According to RPBE ΔSCF on r²SCAN+rVV10 geometries, a surface Pt atom (bonded to 9 Pt, and to Ru of the adsorbate; 1.2 Å below the adsorbate-free surface's top heavy atom; one of 2 alike) beside the adsorbed product of the step RuCp2 → Ru(C5H5)* + C5H5* on Pt(111) with a quarter monolayer of O adsorbed at fcc hollows in a (2×2) pattern (coverage = 0.94/nm2) (remark: its lab check passed, but had no case like this; the program warned about the relaxation's electronic state; the product may have lower forms) has a core-level Pt 4f7/2 binding energy (from the Fermi level, calibrated to one measured line) of 70.90 eV and a core-level Pt 4f7/2 binding-energy shift (relative to the substrate's own line) of -0.16 eV.